[r²SCAN] Ca₃Cu₄Si₄ [Immm] (remark: metallic, and in good metals electrons carry most of the heat): K/G = 1.85, longitudinal wave velocity = 5.91 km/s, shear-wave speed cs = 3.31 km/s, average acoustic velocity = 3.68 km/s, Debye temp. = 418 K, κph,min = 1.0 W/mK
[r²SCAN] Mg₄Pd₅Sn₆ [R3m]: spectral position of the reflectivity minimum = 400 nm, reflectance at the dip = 40 %
[r²SCAN] Y₂Mg₃Al₂ [Cmmm]: real part of the dielectric function at 633 nm = -9.9, imaginary part of the dielectric function at 633 nm = 17
[r²SCAN+U] GdNiB₅O₁₀ [P2₁/c]: effective mass of electrons along the crystallographic b axis = 40 m_0, electron m* at 17° relative to the a axis = 41 m_0
[r²SCAN+rVV10] BiAsSe3 [P21/m]: Bi 6s orbital occupancy per atom = 2.0, mean energy of the filled bismuth 6s states measured from the valence band edge = -10.37 eV, Bi 6p orbital occupancy per atom = 2.3, As 4s orbital occupancy per atom = 1.9, mean energy of the filled arsenic 4s states measured from the valence band edge = -10.53 eV, As 4p orbital occupancy per atom = 2.7
[r²SCAN] LaIrAsO [P4/nmm]: D(EF) = 0.28 per eV per atom
[r²SCAN] TaCu5Zn4 [P4/mmm] (remark: metallic, and in good metals electrons carry most of the heat): K/G = 2.91, longitudinal wave velocity = 4.67 km/s, shear-wave speed cs = 2.27 km/s, average acoustic velocity = 2.55 km/s, Debye temp. = 323 K, κph,min = 0.93 W/mK
[r²SCAN] NbMo₁₄Cr [P4/mmm]: average partial charge on niobium by Bader partitioning = 0.69 e, average partial charge on molybdenum by Bader partitioning = -0.07 e, average partial charge on chromium by Bader partitioning = 0.24 e